Calculated properties

r²SCAN+rVV10 predicts that the reaction Ru(acac)(CO)2* + H2 → RuH(CO)2* + Hacac on β-Si3N4(0001) with 6.0 OH and 6.0 NH per nm², carrying the product of O-H* + Ru(acac)2(CO)2 → O-Ru(acac)(CO)2* + Hacac (1.50 nm² cell) (remark: the precursor's own reaction is doubtful; the slab has a lower form) has a zero-point correction to the transition-state energy (relative to the separated reactants) of 0.11 eV.